Simulation summary

formula  system  theory  remark  Cl Bader charge (ground state) [e]  final-state partial charge on Cl from Bader analysis, including the charge of the core hole [e]  extra electrons in the adsorbate's Bader volumes with the core hole relative to the ground state (overestimate of charge transfer)
hydroxylated monoclinic HfO2(-111), with 2.3 terminal OH and 2.3 bridging OH per nm²  Cl atom (bonded to Si, and to Hf of the surface) of intact adsorbed SiMe3Cl, coverage 0.76 per nm²  r2SCAN on r2SCAN+rVV10 geometries  at best metastable, as a reacted form is lower  -0.76  -0.02  0.11